Formula, Space group, Method, Calculated band gap [eV]
In2SeS, R3m, optB86b-vdW, 0.44
Ba3GeTe, Pnma, r2SCAN, 0.00